| crystal | symmetry | system | method | remark | isotropic ²⁹Si hyperfine coupling a [MHz] | axial ²⁹Si hyperfine coupling b (A∥ = a + 2b) [MHz] |
|---|---|---|---|---|---|---|
| diamond cubic Si | Fd-3m | Zn on Si's site next to Zn on Si's site, charge +1, spin 1/2, about C2h symmetry, nucleus: Si with 4 Si at 2.35 to 2.36 Å, 3.82 Å from the atom with the most spin, mean of 2 alike | DD-PBE0 on HSE06 geometries | probably depends on the cell's size; sensitive to the k-mesh; the isotropic part lacks core polarization | -3.21 | -2.22 |